* diamond (C), substitutional ruthenium atom (Ru_C), neutral charge state: r2SCAN meta-GGA interatomic separation r(Ru-C) for the 4 C atoms closest to Ru 1.82 Å, Ru–C bond-stretching force constant (4 nearest C neighbours) 30.6 eV/Å²